First-principles data

Task: estimate the detailed balance with unit sticking on r2SCAN+rVV10//rev-vdW-DF2 result for Mo(110) with adsorbed AlH$_{3}$ (remark: the same calculation in rev-vdW-DF2 missed its lab check on binding energies; some starts fell apart, so it may be short-lived).
Answer: log10 of the desorption rate constant in s⁻¹ (200 °C) -20.7, log10 of the desorption rate constant in s⁻¹ (300 °C) -14.3 and log10 of the desorption rate constant in s⁻¹ (400 °C) -9.9

Q: What does detailed balance with unit sticking on optB88-vdW//rev-vdW-DF2 give for SiHF3 adsorbed on Si-terminated TaSi2(10-12) (remark: the same calculation in rev-vdW-DF2 missed its lab check on binding energies; some starts fell apart, so it may be short-lived)?
A: The log10 of the desorption rate constant in s⁻¹ (200 °C) is 12.3, the log10 of the desorption rate constant in s⁻¹ (300 °C) is 12.7 and the log10 of the desorption rate constant in s⁻¹ (400 °C) is 12.9.

Q: What does detailed balance with unit sticking on rev-vdW-DF2 give for SiF$_{2}$I$_{2}$ adspecies on the Si termination of tetragonal WSi$_{2}$(112) (remark: this method missed its lab check on binding energies)?
A: The log10 of the desorption rate constant in s⁻¹ (200 °C) is 11.7, the log10 of the desorption rate constant in s⁻¹ (300 °C) is 12.6 and the log10 of the desorption rate constant in s⁻¹ (400 °C) is 13.1.

Task: estimate the detailed balance with unit sticking on rev-vdW-DF2 result for Rh(111) with adsorbed RhF$_{6}$ (remark: this method missed its lab check on binding energies).
Answer: log10 of the desorption rate constant in s⁻¹ (200 °C) -26.9, log10 of the desorption rate constant in s⁻¹ (300 °C) -19.5 and log10 of the desorption rate constant in s⁻¹ (400 °C) -14.4

Task: estimate the detailed balance with unit sticking on r2SCAN+rVV10//rev-vdW-DF2 result for Ni-terminated δ-Ni$_{2}$Si(100) (axes b < a < c) with adsorbed cyclo[C(CH$_{2}$CH$_{3}$)(SiH$_{3}$)CHCHCHCH] (remark: the same calculation in rev-vdW-DF2 missed its lab check on binding energies).
Answer: log10 of the desorption rate constant in s⁻¹ (200 °C) -17.3, log10 of the desorption rate constant in s⁻¹ (300 °C) -10.8 and log10 of the desorption rate constant in s⁻¹ (400 °C) -6.3

Task: estimate the detailed balance with unit sticking on optB88-vdW//rev-vdW-DF2 result for PF3 adsorbed on Al/Co-terminated CoAl(110) (remark: the same calculation in rev-vdW-DF2 missed its lab check on binding energies).
Answer: log10 of the desorption rate constant in s⁻¹ (200 °C) -2.6, log10 of the desorption rate constant in s⁻¹ (300 °C) 0.7 and log10 of the desorption rate constant in s⁻¹ (400 °C) 3.0

Task: estimate the detailed balance with unit sticking on optB88-vdW//rev-vdW-DF2 result for O$_{2}$ on the Si-terminated (110) surface of Mo$_{3}$Si (remark: the same calculation in rev-vdW-DF2 missed its lab check on binding energies).
Answer: log10 of the desorption rate constant in s⁻¹ (200 °C) -10.6, log10 of the desorption rate constant in s⁻¹ (300 °C) -5.9 and log10 of the desorption rate constant in s⁻¹ (400 °C) -2.6

Q: What does detailed balance with unit sticking on optB88-vdW//rev-vdW-DF2 give for tmeda adsorbed on Ni/Si-terminated NiSi(111) (tmeda: tetramethylethylenediamine) (remark: the same calculation in rev-vdW-DF2 missed its lab check on binding energies)?
A: The log10 of the desorption rate constant in s⁻¹ (200 °C) is 1.6, the log10 of the desorption rate constant in s⁻¹ (300 °C) is 4.6 and the log10 of the desorption rate constant in s⁻¹ (400 °C) is 6.7.

Q: What does detailed balance with unit sticking on optB88-vdW//rev-vdW-DF2 give for CH$_{2}$CO on the Si-terminated (111) surface of CoSi$_{2}$ (remark: the same calculation in rev-vdW-DF2 missed its lab check on binding energies)?
A: The log10 of the desorption rate constant in s⁻¹ (200 °C) is 1.6, the log10 of the desorption rate constant in s⁻¹ (300 °C) is 4.5 and the log10 of the desorption rate constant in s⁻¹ (400 °C) is 6.5.

Task: estimate the detailed balance with unit sticking on rev-vdW-DF2 result for CH2NCCH adsorbed on Ru(10-11) (remark: this method missed its lab check on binding energies).
Answer: log10 of the desorption rate constant in s⁻¹ (200 °C) -29.3, log10 of the desorption rate constant in s⁻¹ (300 °C) -20.8 and log10 of the desorption rate constant in s⁻¹ (400 °C) -14.9

Q: What does detailed balance with unit sticking on optB88-vdW//rev-vdW-DF2 give for CH$_{2}$CCH$_{2}$ adsorbed on the Al-terminated θ-CuAl$_{2}$(001) surface (remark: the same calculation in rev-vdW-DF2 missed its lab check on binding energies)?
A: The log10 of the desorption rate constant in s⁻¹ (200 °C) is -4.9, the log10 of the desorption rate constant in s⁻¹ (300 °C) is -0.9 and the log10 of the desorption rate constant in s⁻¹ (400 °C) is 1.8.

Task: estimate the detailed balance with unit sticking on r2SCAN+rVV10//rev-vdW-DF2 result for SiCl$_{2}$ adspecies on the Si termination of tetragonal MoSi$_{2}$(112) (remark: the same calculation in rev-vdW-DF2 missed its lab check on binding energies).
Answer: log10 of the desorption rate constant in s⁻¹ (200 °C) -8.7, log10 of the desorption rate constant in s⁻¹ (300 °C) -4.2 and log10 of the desorption rate constant in s⁻¹ (400 °C) -1.1